Calculated properties

An O atom (bonded to 2 In and 1 Ga; 2.60 Å from the defect) at an O vacancy (charge +2; the missing O was bonded to 2 In and 1 Ga; nearest metals Ga at 2.0 Å, In at 2.1 Å, In at 2.5 Å, In at 3.0 Å and In at 3.2 Å) in amorphous In-Ga oxide (In:Ga = 1:2) was studied in r2SCAN (remark: such values missed their lab check; a learned potential made the glass), where its quadrupole coupling C_Q of ¹⁷O equals 4.52 MHz and its field-gradient asymmetry η equals 0.44.
Within HSE06 on r²SCAN geometries, an O atom (bonded to 1 Ga and 3 Zn; 3.33 Å from the defect) at an O vacancy holding one H (charge +1; as H on metal; the missing O was bonded to 1 Ga and 3 Zn; nearest metals Ga at 1.8 Å, Zn at 2.0 Å, Zn at 2.3 Å, Zn at 2.8 Å and Ga at 3.4 Å) in amorphous oxide with a metal composition of In:Ga:Zn = 1:3:6 (remark: such values missed their lab check; a learned potential made the glass) is found to have a quadrupole coupling C_Q of ¹⁷O of -2.34 MHz.
Within LAK on r²SCAN geometries, an O atom (bonded to 2 In and 2 Ga; 2.51 Å from the defect) at an O vacancy (charge +2; the missing O was bonded to 1 In, 2 Ga and 1 Zn; nearest metals In at 2.3 Å, Zn at 2.4 Å, Ga at 2.6 Å, Ga at 2.7 Å and Ga at 3.1 Å) in amorphous In-Ga-Zn oxide (In:Ga:Zn = 3:2:1) (remark: such values missed their lab check; a learned potential made the glass) is found to have a quadrupole coupling C_Q of ¹⁷O of -1.64 MHz.
An O atom (bonded to 1 In and 3 Zn at 1.88 to 2.17 Å) in amorphous oxide with a metal composition of In:Ga:Zn = 2:1:3 (defect-free, quenched sample 4) was studied in r2SCAN (remark: such values missed their lab check; a learned potential made the glass), where its quadrupole coupling C_Q of ¹⁷O equals -2.11 MHz and its field-gradient asymmetry η equals 0.84.
Within HSE06 on r²SCAN geometries, an O atom (bonded to 1 Ga and 3 Zn at 1.85 to 2.10 Å) (the 3rd highest in coupling of 3 such) in amorphous Ga-Zn-O with Ga:Zn = 1:2 (defect-free, quenched sample 7) (remark: such values missed their lab check; a learned potential made the glass) is found to have a quadrupole coupling C_Q of ¹⁷O of -3.63 MHz.
Within r2SCAN, an O atom (bonded to 4 Ga; 2.64 Å from the defect) at interstitial H (charge -1; as H on metal; nearest metals Ga at 1.6 Å, Ga at 1.9 Å, Ga at 2.9 Å, Ga at 3.0 Å and Ga at 3.4 Å) in amorphous Ga2O3 (a-Ga2O3) (remark: such values missed their lab check; a learned potential made the glass; usually not the lowest form at this charge; includes a lasting rearrangement of the glass; the sign means little, as η is near 1) is found to have a quadrupole coupling C_Q of ¹⁷O of 1.88 MHz and a field-gradient asymmetry η of 0.95.
Within r2SCAN, an O atom (bonded to 2 Ga and 1 Zn; 2.88 Å from the defect) at an O vacancy holding one H (charge -1; as H on metal; the missing O was bonded to 3 Ga; nearest metals Ga at 1.5 Å, Ga at 2.0 Å, Zn at 2.7 Å, Ga at 2.8 Å and Zn at 3.4 Å) in amorphous Ga-Zn-O with Ga:Zn = 2:1 (remark: such values missed their lab check; a learned potential made the glass; metals trap two of the electrons) is found to have a quadrupole coupling C_Q of ¹⁷O of 4.51 MHz and a field-gradient asymmetry η of 0.52.
Within HSE06 on r²SCAN geometries, an O atom (bonded to 1 Ga and 3 Zn; 3.15 Å from the defect) at an O vacancy with one H 2.8 Å away (charge -1; as H on metal; the missing O was bonded to 2 Ga and 1 Zn; the metals nearest to the vacant site are Ga at 1.5 Å, Zn at 1.9 Å, Ga at 2.1 Å, Zn at 3.3 Å and Ga at 3.4 Å) in amorphous Ga-Zn-O with Ga:Zn = 1:1 (remark: such values missed their lab check; a learned potential made the glass; metals trap two of the electrons) is found to have a quadrupole coupling C_Q of ¹⁷O of -3.89 MHz.
Within HSE06 on r²SCAN geometries, an O atom (bonded to 2 Ga; to 3 Ga without the defect; 1.53 Å from the defect) at interstitial H (charge +1; as a hydroxyl; nearest metals Ga at 2.3 Å, Ga at 2.5 Å, Ga at 2.5 Å, Ga at 2.9 Å and Zn at 3.0 Å) in amorphous oxide with a metal composition of In:Ga:Zn = 2:3:1 (remark: such values missed their lab check; a learned potential made the glass; includes a lasting rearrangement of the glass) is found to have a quadrupole coupling C_Q of ¹⁷O of -4.60 MHz.
Within LAK on r²SCAN geometries, an O atom (bonded to 3 In and 1 Zn; to 3 In without the defect; 3.51 Å from the defect) at interstitial H (charge +1; as a hydroxyl; nearest metals Zn at 2.3 Å, In at 2.5 Å, In at 2.6 Å, In at 2.8 Å and In at 2.9 Å) in amorphous In-Zn oxide (In:Zn = 1:2) (remark: such values missed their lab check; a learned potential made the glass) is found to have a quadrupole coupling C_Q of ¹⁷O of 3.40 MHz.
Within HSE06 on r²SCAN geometries, an O atom (bonded to 2 In and 2 Zn; 3.70 Å from the defect) at an O vacancy (charge +2; the missing O was bonded to 2 In and 2 Zn; nearest metals Zn at 2.3 Å, In at 2.3 Å, In at 2.3 Å, Zn at 2.8 Å and Zn at 3.2 Å) in amorphous In-Ga-Zn oxide (In:Ga:Zn = 1:1:2) (remark: such values missed their lab check; a learned potential made the glass) is found to have a quadrupole coupling C_Q of ¹⁷O of 2.93 MHz.
An O atom (of a hydroxyl; neighbours Ga at 1.86 Å (which has 4 O), Zn at 2.00 Å (4 O); H at 0.975 Å; 0.97 Å from the defect) at interstitial H (charge +1; as a hydroxyl; nearest metals Ga at 2.4 Å, Zn at 2.4 Å, Ga at 2.9 Å, Zn at 3.0 Å and In at 3.3 Å) in amorphous In-Ga-Zn oxide (In:Ga:Zn = 2:1:2) was studied in HSE06 on r²SCAN geometries (remark: such values missed their lab check; a learned potential made the glass), where its quadrupole coupling C_Q of ¹⁷O equals -6.30 MHz and its field-gradient asymmetry η equals 0.85.